With r2SCAN+rVV10, we obtain for a surface Si atom (bonded to H and 2 Si, and to C of the adsorbate; 1.6 Å below the adsorbate-free surface's top heavy atom) beside reacted hexafluoroacetylacetone (enol) (inserted into a surface Si-Si bond) on NH2/H-terminated Si(100)-(2×1) (one of each per dimer, all NH2 on the same side of the dimer row) (adsorption density 0.85 nm⁻²) (remark: other products may be lower) a bond length Si-H of 1.50 Å, a shortest bond length Si-Si of 2.35 Å, a longest bond length Si-Si of 2.36 Å and a bond length Si-C (to the adsorbate) of 1.97 Å.